Calculated properties

crystal  case  theory  remark  bond distance R(C–O) [Å]  bond distance R(C–Ni) [Å]  adsorbate–substrate bond distance d(C–Ir) [Å]  Δz above the uppermost heavy atom of the adsorbate-free surface [Å]
bare Ir(111)  C atom (in C3NiO3; bonded to O and Ni, and to Ir of the surface; one of 2 alike) of the adsorbed product of the step Ni(CO)4 → Ni(CO)3* + CO*, coverage 0.98 per nm²  r2SCAN+rVV10  the product may have lower forms  1.16  2.01  1.92  2.1